Computed values

Sn2Au3Sb (P63/mmc), (10-10)-oriented surface / r²SCAN+rVV10 / surface energy γ: 0.7 J m-2
CoCs3O4 (P213) / r²SCAN+U / cell volume per atom: 23 Å^3/atom